According to r2SCAN meta-GGA, an O atom (bonded to 2 Ga and 1 Zn; 3.87 Å from the defect) at interstitial H (charge +1; as a hydroxyl; nearest metals Zn at 2.4 Å, In at 2.7 Å, In at 2.9 Å, Zn at 2.9 Å and In at 2.9 Å) in amorphous InGaZnO4 (remark: such values missed their lab check; a learned potential made the glass; includes a lasting rearrangement of the glass) has a quadrupole coupling C_Q of ¹⁷O of 4.28 MHz and a field-gradient asymmetry η of 0.73.